Simulation summary

transition-state theory on optB88-vdW//r2SCAN+rVV10 predicts that the reaction [C5H7O2]* + Mo(PhEt)2 → [C5H7O2]Mo(PhEt)* + PhEt (Mo(PhEt)2 = bis(ethylbenzene)molybdenum) at a full inhibitor layer of acetylacetone (enol) (bound by Hacac + NH2* → C5H7O2* + NH3; 3.4 per nm²), less one molecule per cell, on a-Si<sub>3</sub>N<sub>4</sub> with 4.3 NH<sub>2</sub>/nm² and 4.3 NH/nm² (supercell area 1.16 nm², p<sub>gas</sub> = 10 Pa) (remark: not checked against measurements; from a constrained structure, not a true saddle; its edge-sharing tetrahedra may be unusually reactive; one patch of a glass that a learned potential made; the slab has a lower form; the top may be a constrained point on the way into the layer; with estimated vibrations) has a log10 of the reactive sticking coefficient at 250 °C of -8.9.